Simulation summary

| compound | space group | experiment | theory | calculated band-gap energy [eV] |
|---|---|---|---|---|
| SrTiO3 | P4mm | SrTiO3 (perovskite): band gap 3.2 eV (n-type anode, band-gap light photon energy) | LDA (VWN) | 1.79 |
| InAl2P3 | P3m1 | - | HSE06@PBE | 2.01 |